Crystal  Method  Work of separation [J/m²]  Shortest distance across [Å]  Contact potential [eV]
Im3̄m Li(100) grown on Pm3̄m ScRh₃(100)  r²SCAN+rVV10  3.01  2.53  -1.84